1. thermal ALD of molybdenum by successive exposures of Mo(110) to allyl(cyclopentadienyl)molybdenum dicarbonyl, NH3 and H2, doses: 10 Pa for 2 s then 100 Pa for 10 s then 100 Pa for 10 s, with 5 s purges: a mean-field microkinetic model on optB88-vdW//rev-vdW-DF2 (worse than guessing on published processes) (remark: this model missed its lab check; the precursor already loosens a ligand as it lands; the model has no sink for the precursor's carbon, so any that stays limits growth; no growth of Mo, with solid C favoured; that may be false, as this functional puts deposition too far uphill) net Mo atom uptake per ALD cycle at 100 °C 0.00 atoms/nm², net Mo atom uptake per ALD cycle at 200 °C 0.00 atoms/nm², net Mo atom uptake per ALD cycle at 300 °C 0.00 atoms/nm², net Mo atom uptake per ALD cycle at 400 °C 0.039 atoms/nm²
2. thermal ALD, film: Mo3Si, starting surface: Mo3Si(110), Si-terminated, pulse sequence: MoF6, SiHCl3, H2, doses: 10 Pa for 2 s then 100 Pa for 10 s then 100 Pa for 10 s, with 5 s purges: a mean-field microkinetic model on RPBE//rev-vdW-DF2 (worse than guessing on published processes) (remark: this model missed its lab check; some by-products' volatility is assumed; saturation is unsure, as dense layers rebuild the surface; etching; that may be false, as this functional puts deposition too far uphill) net Mo atom uptake per ALD cycle at 400 °C -0.27 atoms/nm², net Si atom uptake per ALD cycle at 400 °C -0.091 atoms/nm²
3. thermal ALD of MoSi2 on Si-terminated tetragonal MoSi2(112) from MoH2Cp2, then Si3H8, doses: 10 Pa for 2 s then 100 Pa for 10 s, with 5 s purges: a mean-field microkinetic model on r²SCAN+rVV10//rev-vdW-DF2 (worse than guessing on published processes) (remark: this model missed its lab check; growth from the precursor alone may be false; the model has no sink for the precursor's carbon, so any that stays limits growth; saturation is unsure, as dense layers rebuild the surface; no growth of MoSi2, with solid SiC favoured; that may be false, as this functional puts deposition too far uphill) net Mo atom uptake per ALD cycle at 100 °C 0.00 atoms/nm², net Si atom uptake per ALD cycle at 100 °C 0.00 atoms/nm², net Mo atom uptake per ALD cycle at 200 °C 0.00 atoms/nm², net Si atom uptake per ALD cycle at 200 °C 0.00 atoms/nm², net Mo atom uptake per ALD cycle at 400 °C 0.00 atoms/nm², net Si atom uptake per ALD cycle at 400 °C 0.00 atoms/nm²